Simulation summary

1. a-InGaZnO4 obtained at a quenching rate of 3 K ps⁻¹, O atom (neighbours Zn at 1.97 Å (which has 4 O), In at 2.15 Å (5 O), In at 2.18 Å (3 O), Zn at 2.27 Å (5 O); 3.51 Å from the defect) at an O vacancy holding one H (charge -1; as H on metal; the missing O was bonded to 1 In, 1 Ga and 1 Zn; nearest metals Ga at 1.6 Å, In at 1.9 Å, Zn at 1.9 Å, Ga at 3.2 Å and In at 3.5 Å): HSE06 on r2SCAN geometries (remark: such values missed their lab check; a learned potential made the glass; metals trap two of the electrons, and in HSE06 such forms are almost never as stable as charge +1; includes a lasting rearrangement of the glass) ¹⁷O quadrupole coupling C_Q (eQV_zz/h) 3.70 MHz, EFG asymmetry parameter η 0.31
2. In-Ga-Zn oxide (amorphous, 3:1:2 metal atomic ratio), O atom (bonded to 2 In and 2 Zn; 3.52 Å from the defect) at an O vacancy holding two H (charge +2; as one H on metal and a hydroxyl; the missing O was bonded to 4 In; nearest metals In at 2.1 Å, In at 2.3 Å, In at 2.3 Å, In at 2.6 Å and Ga at 3.5 Å): r2SCAN meta-GGA (remark: such values missed their lab check; a learned potential made the glass) ¹⁷O quadrupole coupling C_Q (eQV_zz/h) 1.34 MHz, EFG asymmetry parameter η 0.81